Crystal & Symmetry & Functional & Crystal density [g/cm³] \\
\hline
magnesium vanadium platinum germanide MgV$_{2}$Pt$_{3}$Ge$_{3}$ & Imm2 & SCAN & 10.23 \\